First-principles data

Compound, Symmetry, Theory, Remark, Result
Ag2ZnSiO4, "Pc, #7", GW (G₀W₀@r2SCAN), -, quasi-particle pole strength at the valence band top 0.76; QP weight at the CBM 0.82
RbAgCeF6, "P312, #149", r²SCAN, -, calculated electronic band gap 1.17 eV
Co4Ni3, "P6_3/m, #176", r²SCAN, "metallic, and in good metals electrons carry most of the heat", Pugh's ductility index (B/G) 2.22; compressional wave velocity 6.23 km/s; transverse sound velocity 3.31 km/s; v_m 3.70 km/s; Θ_D 501 K; minimum lattice thermal conductivity 1.5 W/(m·K)
La2PtAl3, "P6_3/mmc, #194", r²SCAN, -, electric field gradient (EFG) V_zz at lanthanum nuclei 19.9 ×10²¹ V/m²; asymmetry parameter η of the La EFG tensor 0.00; La quadrupolar coupling constant C_Q (absolute value) 99.3 MHz; frequency of the uppermost La NQR line 21.3 MHz; electric field gradient (EFG) V_zz at aluminum nuclei -1.47 ×10²¹ V/m²; asymmetry parameter η of the Al EFG tensor 0.76
CsHS2O7, P-1, r²SCAN, -, compression modulus 12 GPa
Ba2Bi3, "Immm, #71", r2SCAN+rVV10, -, real part of the relative permittivity at 633 nm 2.5; imaginary dielectric function ε_2(633 nm) 15
PtVTe4, "C2/m, #12", HSE06, -, calculated electronic band gap 0.00 eV
URhIn5, "P4/mmm, #123", r²SCAN, -, average volume per atom 23.1 Å^3/atom
Sc6Zn2CO, "Fm-3m, #225", r²SCAN, -, average volume per atom 17.3 Å^3/atom
NaBa4Al2B8O18Br3, "P4_2nm, #102", r²SCAN, -, electric field gradient (EFG) V_zz at sodium nuclei -1.38 ×10²¹ V/m²; asymmetry parameter η of the Na EFG tensor 0.10; Na quadrupolar coupling constant C_Q (absolute value) 3.48 MHz; frequency of the uppermost Na NQR line 1.74 MHz; electric field gradient (EFG) V_zz at barium nuclei 8.71 ×10²¹ V/m²; asymmetry parameter η of the Ba EFG tensor 0.97
YbPd2Si2, "I4/mmm, #139", r²SCAN, -, Yb local moment 0.27 Bohr magnetons
PbCo(SeO4)2, "C2/m, #12", r2SCAN+U, -, electric field gradient (EFG) V_zz at selenium nuclei -1.40 ×10²¹ V/m²; asymmetry parameter η of the Se EFG tensor 0.66
Mg3IrZn8, "R3m, #160", r²SCAN, -, interband part of Im ε(ω) at a photon energy of 0.5 eV 39; interband part of Im ε(ω) at a photon energy of 0.75 eV 39; interband part of Im ε(ω) at a photon energy of 1 eV 45; interband part of Im ε(ω) at a photon energy of 1.25 eV 43; interband part of Im ε(ω) at a photon energy of 1.5 eV 38; interband part of Im ε(ω) at a photon energy of 2 eV 40
In2CrF8, "C2/m, #12", r2SCAN+U, -, total magnetic moment per atom 0.36 μB/atom
ScBe3As3, R-3, r2SCAN shifted to the HSE06 gap, -, refractive index perpendicular to the c axis at 589 nm 4.35; refractive index at 589 nm for light polarized along c 4.85
MnRh5Zn2, "I4/mmm, #139", r²SCAN, -, maximum spin moment within an atomic sphere 3.70 Bohr magnetons